Calculated properties

dicobalt carbide (Co2C) (space group Pnnm, No. 58), (001) plane strained biaxially by -0.75% by DFT-r2SCAN -> longest C–neighbour distance in the first coordination sphere 1.885 angstrom, perpendicular strain ε⊥ along the (001) normal 0.669 %
CH5NO2 (space group Pc, No. 7), P = 2 GPa by r2SCAN+D3(BJ) -> longest C–neighbour distance in the first coordination sphere 1.106 angstrom, ΔV/V0 -9.013 %
TiSi3C4 (space group Amm2), -2% biaxial strain in the (001) plane by DFT-r2SCAN -> longest C–neighbour distance in the first coordination sphere 2.001 angstrom, perpendicular strain ε⊥ along the (001) normal 1.662 %
Y2C3N6 (space group C2/m, No. 12), (001) plane strained biaxially by -1.5% by DFT-HSE06 -> longest C–neighbour distance in the first coordination sphere 1.238 angstrom, perpendicular strain ε⊥ along the (001) normal 0.537 %
VW2CN2 (space group C2, No. 5), P = 5 GPa by DFT-r2SCAN -> longest C–neighbour distance in the first coordination sphere 2.160 angstrom, ΔV/V0 -1.252 %
alpha-magnesium sesquicarbide, (001) plane strained biaxially by -1.2% by DFT-r2SCAN -> longest C–neighbour distance in the first coordination sphere 1.321 angstrom, perpendicular strain ε⊥ along the (001) normal 1.036 %
W3VCN (space group Imm2, No. 44), (010) plane strained biaxially by -1.5% by DFT-r2SCAN -> longest C–neighbour distance in the first coordination sphere 2.143 angstrom, perpendicular strain ε⊥ along the (010) normal 0.639 %
Rb2CuAuC4 (space group Pmmm, No. 47) by DFT-HSE06 -> longest C–neighbour distance in the first coordination sphere 1.241 angstrom